PBEsol gives a 2D sheet of ordered GeS0.5Se0.5 a lattice constant a of 3.844 Å, a b of 4.067 Å and a vertical distance between the top and bottom atoms of 2.477 Å.